| crystal | symmetry | case | theory | calculated bandgap energy [eV] |
|---|---|---|---|---|
| N1 Nb1 O3 Zr1 (100) surface | No. 4 | thickness t = 10.0 Å | GGA-PBEsol | 2.5 |
| Al2 Bi2 Hf3 Pt4 Zr1 | No. 5 | - | GGA-PBEsol | 0.9 |